Simulation summary

transition-state theory on ωB97M(2)//PBE0-D3(BJ) with Lindemann falloff run on gas-phase reaction AlH2Br → AlH + HBr (remark: the same calculation in ωB97M-V missed its lab check on main-group rates) finished: log₁₀ of the unimolecular rate constant k_uni (s⁻¹) at 300 °C in 100 Pa of N2 = -14.8